Crystal & Space group & System & Method & Result \\
\hline
LiCu$_{2}$Mn$_{6}$Te$_{9}$ & Pmmn, orthorhombic & - & r²SCAN & ρ 5.11 g/cm3; signed distance to the hull of all other phases (positive above) 74 meV per atom; cohesive energy per atom 3.18 eV per atom; Fermi-level density of states 0.38 per eV per atom \\
Ti2Ni-type Hf$_{2}$Ni (210) & - & ISPIN = 1 & r²SCAN & surface energy 2.19 J m-2 \\
P$_{2}$O$_{5}$ (10$\bar{1}$) & C2/c, monoclinic & - & PBEsol & surface energy 0.56 J m-2 \\
NaTaO2 & P63/mmc & - & HSE06 & computed E$_{g}$ 2.35 eV \\